| Crystal | Functional | Nearest-neighbor distance from adsorbate Rh to surface Rh [angstrom] |
|---|---|---|
| atomic Rh adsorbed on Rh(100) | rev-vdW-DF2 | 2.53 |